According to PBE, manganese(III) oxychloride (Pmmn) has a largest local moment of 3.29 Bohr magnetons, a saturation magnetic polarisation Js of 0.84 T, a modulus of the electron spin polarization P(EF) of 100 % and a ferromagnetic stabilization energy relative to the lowest competing magnetic order of 0.0 meV per magnetic atom.
At the r2SCAN+U level, CrNbF6 (I4/mmm) shows a largest local moment of 3.11 Bohr magnetons, a saturation magnetic polarisation Js of 0.00 T and a ferromagnetic stabilization energy relative to the lowest competing magnetic order of -25 meV per magnetic atom.
According to PBE, MnMoO4 (F-43m) has a largest local moment of 3.75 Bohr magnetons, a saturation magnetic polarisation Js of 0.00 T and a ferromagnetic stabilization energy relative to the lowest competing magnetic order of -42 meV per magnetic atom.
At the r2SCAN+U level, VFe2O5F (Cc) shows a largest local moment of 3.90 Bohr magnetons, a saturation magnetic polarisation Js of 0.00 T and a ferromagnetic stabilization energy relative to the lowest competing magnetic order of -108 meV per magnetic atom.
According to PBEsol, Mn4CoS8 (C2/m) has a largest local moment of 1.15 Bohr magnetons, a saturation magnetic polarisation Js of 0.00 T, a modulus of the electron spin polarization P(EF) of 0.0 % and a ferromagnetic stabilization energy relative to the lowest competing magnetic order of -10 meV per magnetic atom.
At the r2SCAN+U level, VTlF4 (P4/mbm) (remark: the magnetic order is undecided) shows a largest local moment of 1.52 Bohr magnetons, a saturation magnetic polarisation Js of 0.25 T and a ferromagnetic stabilization energy relative to the lowest competing magnetic order of 0.0 meV per magnetic atom.
At the r2SCAN level, Pt2CsO6 (Fd-3m) (remark: the magnetic order is undecided) shows a largest local moment of 0.41 Bohr magnetons, a saturation magnetic polarisation Js of 0.27 T, a modulus of the electron spin polarization P(EF) of 75 % and a ferromagnetic stabilization energy relative to the lowest competing magnetic order of 4 meV per magnetic atom.
At the r2SCAN+rVV10 level, NbNI (P4/nmm) shows a largest local moment of 0.31 Bohr magnetons, a saturation magnetic polarisation Js of 0.00 T and a ferromagnetic stabilization energy relative to the lowest competing magnetic order of -22 meV per magnetic atom.
According to r2SCAN, Cs2KOsO6 (Imm2) has a largest local moment of 0.31 Bohr magnetons, a saturation magnetic polarisation Js of 0.00 T and a ferromagnetic stabilization energy relative to the lowest competing magnetic order of -3 meV per magnetic atom.
According to r2SCAN+rVV10, Cs2Co2O5 (R-3m) has a largest local moment of 2.60 Bohr magnetons and a saturation magnetic polarisation Js of 0.00 T.
According to PBE, GdRbCs4Te4 (I222) has a largest local moment of 6.96 Bohr magnetons, a saturation magnetic polarisation Js of 0.14 T and a ferromagnetic stabilization energy relative to the lowest competing magnetic order of 0.0 meV per magnetic atom.
At the r2SCAN+U level, Cs2AgCrBr6 (Fm-3m) shows a largest local moment of 3.00 Bohr magnetons, a saturation magnetic polarisation Js of 0.00 T and a ferromagnetic stabilization energy relative to the lowest competing magnetic order of -8 meV per magnetic atom.
According to r2SCAN+U, MnKRb2O4 (Imm2) (remark: the magnetic order is undecided) has a largest local moment of 1.55 Bohr magnetons, a saturation magnetic polarisation Js of 0.14 T and a ferromagnetic stabilization energy relative to the lowest competing magnetic order of 0.0 meV per magnetic atom.
According to PBE, MgNiMn2F8 (P2) has a largest local moment of 4.15 Bohr magnetons, a saturation magnetic polarisation Js of 0.63 T and a ferromagnetic stabilization energy relative to the lowest competing magnetic order of -60 meV per magnetic atom.
According to r2SCAN+U, SnMn2O6 (P42/mnm) has a largest local moment of 2.58 Bohr magnetons, a saturation magnetic polarisation Js of 0.00 T and a ferromagnetic stabilization energy relative to the lowest competing magnetic order of -22 meV per magnetic atom.
According to r2SCAN, Cm3Pd2Ga5Al4 (Amm2) has a largest local moment of 7.02 Bohr magnetons, a saturation magnetic polarisation Js of 0.34 T, a modulus of the electron spin polarization P(EF) of 18 % and a ferromagnetic stabilization energy relative to the lowest competing magnetic order of -23 meV per magnetic atom.